HSE06 hybrid DFT run on Mg2Cr2VO2(PO4)3 (P1), temperature: 600 (remark: without scattering by spins) finished: largest principal value of the lattice thermal conductivity tensor at 600 K (HSE06, phonon BTE) = 2.85 W/mK, HSE06-BTE average κ_lat at 600 K with no isotope scattering = 2.58 W/mK, lattice thermal conductivity κ_a at 600 K (Boltzmann transport, HSE06 hybrid functional) = 2.80 W/mK, lattice contribution to the thermal conductivity along b at 600 K (Boltzmann transport, HSE06 hybrid functional) = 2.74 W/mK, κ_L,c (600 K, BTE, HSE06) = 2.32 W/mK